HfPt4S4Se6 [Cm]
functional: rVV10
modulus of rigidity (Hill average): 22.44 GPa
Hill Young's modulus E_H: 57.28 GPa
Poisson's ratio (Voigt–Reuss–Hill average): 0.276

Zn2HgO3 [C2/m]
functional: MACE-MPA-0 (machine-learned potential)
modulus of rigidity (Hill average): 31.46 GPa
Hill Young's modulus E_H: 87.02 GPa
Poisson's ratio (Voigt–Reuss–Hill average): 0.383
polycrystalline longitudinal sound velocity: 4.476 km/s
polycrystalline transverse sound velocity: 1.948 km/s
elastic Debye temperature θ_D: 281.0 K